HSE06 on r2SCAN+rVV10 geometries predicts that a free-standing (10-10) film of 3 cation layers cut from wurtzite (P63mc) ZnO (bare) (remark: this method missed its lab check; the k-mesh can miss a band edge) has an ionisation potential from the bulk valence band maximum averaged over the two faces of 7.19 eV. HSE06 hybrid DFT predicts that substitutional Se on the O site in IGZO (InGaZnO₄) [P2/m] (ordered cation arrangement, at the O site with 1 Ga and 3 In nearest neighbours, mean distance 2.15 Å, net magnetization 1 μB in charge state +1 and 0 μB in charge state 0, metastable structure in charge state +1) (remark: one charge is never the lowest (negative U)) has a donor level (0/+) above Ev of 0.82 eV and a donor level (0/+) below Ec of 2.20 eV. optB88-vdW//r2SCAN+rVV10 gives an inhibitor layer of butanoic acid (bound by nPrCOOH + OH* → C4H7O2* + H2O) on a-Al₂O₃ (7.2 OH/nm²) (1.11 nm² supercell) (remark: r2SCAN+rVV10 missed its lab check on layers' densities and losses; one patch of a glass that a learned potential made; the slab has a lower form) a coverage at saturation, defined by site exhaustion or by further molecules gaining over 1.0 eV less than the first of 4.5 molecules per nm². r2SCAN+rVV10 gives the NO + holey h-BN system (one molecule on a free-standing single layer, six atoms of one ring removed, 6 rim atoms bearing one H apiece) (at the transition state for permeation) (remark: the molecule can also react with the sheet) a distance between the center of mass and the sheet midplane of 0.18 Å, a lateral distance of the center of mass from the defect center of 0.18 Å, an acute angle between the line from the molecule's N to its O and the sheet's normal of 32 degrees, a net charge of the molecule from Bader analysis of -0.04 e, a closest O(molecule)···H(sheet) contact of 2.08 Å and a closest N(molecule)···H(sheet) contact of 2.27 Å.